Computed values

| Compound | Case | Method | Remark | Co 2p3/2 binding energy (referenced to the Fermi level, calibrated to one measured line) [eV] |
|---|---|---|---|---|
| adsorbate-free Co (0001) facet | surface Co atom (bonded to 9 Co, and to N of the adsorbate; 0.2 Å above the adsorbate-free surface's top heavy atom; one of 2 alike) beside intact adsorbed benzotriazole, coverage 1.19 per nm² | r²SCAN ΔSCF on r²SCAN+rVV10 geometries | its lab check passed, but had no case like this; its calibration, in a metal, may not carry over; about the mean of a spin-split line | 778.34 |